[DFT (r2SCAN)] Sc9Ni5Ge8 (space group Immm): absorption of a small sphere in water (400 to 700 nm) = 16 μm²/μm³, absorption of a small sphere in water (700 to 1350 nm) = 5.6 μm²/μm³
[DFT (r2SCAN)] intermetallic CaNi9Sn2 (space group P4/mbm): computed band gap = 0.00 eV
[r²SCAN+rVV10] Cs2CdSnCl6 (space group Fm-3m): electron density of states mass = 0.83 m_e, effective density of conduction states at 300 K = 1.9e+19 per cm³, distance to the next conduction band = 2.30 eV, hole mass = 0.62 m_e, hole density of states mass = 2.3 m_e, effective density of valence states at 300 K = 8.6e+19 per cm³
[DFT (r2SCAN)] Sc4CoRh3 (space group P4/mmm): magnetisation = 0.035 T, spin polarisation at Fermi level = 28 %